First-principles data

trigonal Y8C3N12 (P-31m), (2-1-14) surface plane by r2SCAN meta-GGA => r2SCAN-calculated energy of nondissociative adsorption of CH4 -0.25 eV
CuZn32Se32 (R3m), (11-20) surface by r2SCAN meta-GGA => r2SCAN-calculated energy of nondissociative adsorption of CH4 -0.10 eV
ZnGa5HfN7 (Cm), (010) surface by r2SCAN meta-GGA => r2SCAN-calculated energy of nondissociative adsorption of CH4 -0.53 eV
rhombohedral V6RhCrMg4O16 (R-3m), (10-11) surface plane by r2SCAN meta-GGA => r2SCAN-calculated energy of nondissociative adsorption of CH4 -0.56 eV